Simulation summary

When the aqueous cleavage of the Ge-Ge bond of Ge(OH)F2-GeH3 (a cluster model of germanium) by HF2⁻ (3 further explicit waters, etchant at 1 mol/L, associative path) is calculated with PBE0-D3(BJ)/SMD//B3LYP-D4 (remark: this method missed its lab check; no saddle was found, so a constrained structure stands in for it), the free energy of the Ge–F bond-forming transition state TS1 relative to the isolated reactants at 25 °C is 27.4 kJ mol⁻¹.

When a C atom (bonded to 3 H and C; one of 4 alike) of intact adsorbed SiH2(NEt2)2 on OH-terminated amorphous Al2O3 (7.2 OH nm⁻²) (coverage 0.45 × 10¹⁴ cm⁻²) is calculated with HSE06 ΔSCF on r2SCAN+rVV10 geometries (remark: its lab check passed, but had no case like this; one small patch, and a learned potential made the glass; the surface is metastable, as it has a lower form), the EB(C 1s) (adsorbate-free surface E_vac = 0, calibrated to one experimental line) is 290.17 eV.

We ran hybrid DFT (HSE06) on Li on Ga's site next to Zn on Ga's site in wurtzite GaN (P63mc) (charge -1, spin 1, about Cs symmetry, nucleus: N with 3 Ga at 1.91 to 1.92 Å and 1 Zn at 2.03 Å, 5.32 Å from the atom with the most spin) and found that its p contribution to the site's PAW-sphere spin magnetisation is 0.055 electrons.

We ran DFT (r2SCAN) on N on Si's site next to Se on Si's site in diamond cubic Si (Fd-3m) (net spin 0 μB at charge +1 and 1 μB at charge 0) (remark: depends on the cell's size; such values missed their lab check) and found that its free-to-bound emission linewidth at 0 K (hole capture in charge state 0) is 0.05 eV.